{"formula": "andalusite-type Al2GeO5", "case": "interstitial Fe atom", "xc": "DFT (r2SCAN)", "net cell magnetic moment change ΔM for one added Fe atom [μB]": 4}